DFT results

Compound, Symmetry, System, Functional, Mean distance to the nearest neighbour [Å], Distance between the film's outermost nuclei [Å], Shortest distance between two atoms [Å]
monoclinic tungsten diphosphide, -, "(100) surface plane, 7.4 Å film", PBEsol, 2.415, 5.731, 2.270
Ge₂SeTe, Cm, "(010) surface plane, 6.1 Å film", r2SCAN, 2.538, 4.143, 2.315